{"compound": "trigonal TaZr₂HfN₄", "space_group": "P3m1, No. 156", "system": "V_Ta (q = 0), 32 atoms per supercell", "method": "r2SCAN", "DOS within ~0.4 eV of E_F [states/eV per atom]": 0.299}
{"compound": "Hf4VC5", "space_group": "I4/mmm", "system": "(110) surface, 9.1 Å film", "method": "vdW-DF3-opt2", "WF [eV]": 4.12}
{"compound": "monoclinic Zn₆PbBeS₈", "space_group": "Cm, No. 8", "system": "V_Zn (q = 0) (site 2 of 6), 32-atom host supercell, chemical potentials taken from the elemental phases", "method": "PBEsol", "energy of formation [eV]": 3.08}
{"compound": "cubic NbTaSr₂O₆", "space_group": "Fm-3m, No. 225", "method": "r2SCAN", "DOS within ~0.4 eV of E_F [states/eV per atom]": 0.256}
{"compound": "CsKNa2SeTe", "space_group": "P4mm", "method": "HSE06", "calculated VBM–CBM gap [eV]": 2.91}
{"compound": "hexagonal Ga₃CoZr₂", "space_group": "P6₃/mmc, No. 194", "system": "(10-10) surface plane, 4.5 Å thick film", "method": "EV93", "magnetic moment per atom [μB per atom]": 0.34}
{"compound": "K4InBrCl4", "space_group": "Cm", "method": "HSE06", "Br–neighbour distance averaged over the 6 closest atoms [Å]": 3.270, "Cl–neighbour distance averaged over the 6 closest atoms [Å]": 3.206}
{"compound": "tetragonal ZnNi₂V", "space_group": "P4/mmm, No. 123", "system": "(110) surface plane, 9.0 Å thick film", "method": "r2SCAN", "DOS within ~0.2 eV of E_F [states/eV per atom]": 0.721}
{"compound": "Sc2CrC2", "space_group": "C2/m", "system": "(001) surface, 16.5 Å film", "method": "PBEsol", "surface energy [J/m²]": 2.23}
{"compound": "orthorhombic VMgO₃", "space_group": "Cmcm, No. 63", "system": "In_Mg, sublattice concentration 1/6", "method": "HISS", "calculated largest energy gap near the Fermi level [eV]": 3.233, "calculated ε(lowest unoccupied) − ε(highest occupied) [eV]": 1.280, "net spin magnetisation per cell [Bohr magnetons]": 7, "largest local spin magnetic moment μ_spin [Bohr magnetons]": 1.006}
{"compound": "Sr2MgAu4In3", "space_group": "C222", "system": "Li substituting for Au (site 1 of 3), 1 in 12", "method": "HSE06", "substitution energy [eV]": 0.23}
{"compound": "tetragonal RhCaGeSi₂", "space_group": "I4mm, No. 107", "system": "(100) surface plane, 8.3 Å thick film", "method": "SCAN+rVV10", "remark": "doubtful: it includes the strain energy of another functional's geometry", "surface energy [J/m²]": 1.24}
{"compound": "monoclinic Na₂KH₃Cl₆", "space_group": "C2/m, No. 12", "method": "TM", "m_e* [m_0]": 0.48}
{"compound": "Zr2ZnAl", "space_group": "I4/mmm", "system": "Pb substituting for Al, 1 in 8", "method": "PBEsol", "substitution energy [eV]": 0.53}
{"compound": "monoclinic NiNb₂Si₂", "space_group": "C2/m, No. 12", "method": "MACE-MPA-0 (machine-learned potential)", "bulk modulus K [GPa]": 217}
{"compound": "rhombohedral scandium(III) selenide", "space_group": "R-3m, No. 166", "system": "As_Se (6-fold site), sublattice concentration 1/21", "measured": "undoped Sc2Se3 (Fddd): band gap = 2.13 eV", "method": "r2SCAN+D3(BJ)", "calculated largest energy gap near the Fermi level [eV]": 1.272, "calculated ε(lowest unoccupied) − ε(highest occupied) [eV]": 0.000}
{"compound": "triclinic AsNbO₄", "space_group": "P-1, No. 2", "system": "Nb_As (q = 0), 36-atom host supercell, chemical potentials taken from the elemental phases", "method": "PET-OMat-S+D3(BJ) (machine-learned potential)", "energy of formation [eV]": -1.12}
{"compound": "LiScC2O6", "space_group": "R-3", "system": "B substituting for C, 1 in 8", "method": "HSE06", "calculated largest energy gap near the Fermi level [eV]": 4.630, "calculated ε(lowest unoccupied) − ε(highest occupied) [eV]": 1.334, "net spin magnetisation per cell [Bohr magnetons]": 1, "largest local spin magnetic moment μ_spin [Bohr magnetons]": 0.242}
{"compound": "hexagonal Co₃Rh₃Mo₂", "space_group": "P-6m2, No. 187", "system": "Mn_Co, sublattice concentration 1/9", "method": "PBEsol", "DOS within ~0.4 eV of E_F [states/eV per atom]": 0.857, "spin polarization P close to the Fermi level [%]": -0.01, "net spin magnetisation per cell [Bohr magnetons]": 2.057, "largest local spin magnetic moment μ_spin [Bohr magnetons]": 0.464}
{"compound": "rhombohedral ZnCaPH", "space_group": "R-3m, No. 166", "system": "(11-20) surface plane, 8.0 Å thick film", "method": "LDA", "remark": "doubtful: it includes the strain energy of another functional's geometry", "surface energy [J/m²]": 0.99}
{"compound": "Ti5Pd", "space_group": "P4/mmm", "method": "PBEsol", "formation energy per atom [eV per atom]": -0.19}
{"compound": "Ca3IrIn3Ge2", "space_group": "P-62m", "system": "(10-10) surface, 19.0 Å film", "method": "r2SCAN+SOC", "DOS within ~0.2 eV of E_F [states/eV per atom]": 0.578}
{"compound": "Zr2TiCN2", "space_group": "P3m1", "system": "Mo substituting for Zr (next to 3 C and 3 N), 25% Mo", "method": "HSE06", "DOS within ~0.4 eV of E_F [states/eV per atom]": 0.266}
{"compound": "monoclinic Ni₄Ir₄ZrHf₃", "space_group": "Cm, No. 8", "method": "PBEsol", "DOS within ~0.4 eV of E_F [states/eV per atom]": 0.726, "ΔH_mix relative to HfIrNi (Cmcm) and ZrIrNi (Cmcm) [meV per atom]": 0.240}
{"compound": "tetragonal RuMoV", "space_group": "P4/nmm, No. 129", "system": "(100) surface plane, 7.5 Å thick film", "method": "HSE06", "remark": "doubtful: it includes the strain energy of another functional's geometry", "surface energy [J/m²]": 3.18}
{"compound": "tetragonal ZrSc₂MgO", "space_group": "P4/mmm, No. 123", "method": "r2SCAN", "DOS within ~0.4 eV of E_F [states/eV per atom]": 0.614}
{"compound": "orthorhombic BiSc₄Te₃", "space_group": "Pmmm, No. 47", "method": "r2SCAN", "mass density [g/cc]": 6.163, "mean nearest-neighbor separation [Å]": 2.959, "unit cell dimension a [Å]": 4.187, "b [Å]": 5.928, "c-axis length [Å]": 8.377, "Te–neighbour distance averaged over the 6 closest atoms [Å]": 2.962}
{"compound": "tetragonal Pd₃Pt₂", "space_group": "I4/mmm, No. 139", "system": "V_Pd (q = 0) (next to 8 Pd and 4 Pt), 25 atoms per supercell", "method": "r2SCAN", "DOS within ~0.4 eV of E_F [states/eV per atom]": 1.537}
{"compound": "orthorhombic Al₁₀CuPtW₄", "space_group": "Fmmm, No. 69", "system": "Zn_Al (next to 6 Al, 1 Cu, 1 Pt and 4 W), sublattice concentration 1/20", "method": "HSE06", "DOS within ~0.4 eV of E_F [states/eV per atom]": 0.282}
{"compound": "TiTa2NbC4", "space_group": "P4mm", "system": "Mo substituting for Ta (site 1 of 2), 1 in 8", "method": "HSE06", "remark": "doubtful", "substitution energy [eV]": 1.68}
{"compound": "Mg3Cd3S2Se4", "space_group": "P3m1", "system": "neutral Se interstitial, 36-atom cell", "method": "LDA", "calculated largest energy gap near the Fermi level [eV]": 0.962, "calculated ε(lowest unoccupied) − ε(highest occupied) [eV]": 0.962}
{"compound": "monoclinic Au₈Pd₄Ca", "space_group": "C2/m, No. 12", "system": "V_Au (q = 0) (10-fold site), 26-atom host supercell, chemical potentials taken from the elemental phases", "method": "BLYP", "remark": "doubtful: it includes the strain energy of another functional's geometry", "energy of formation [eV]": 0.21}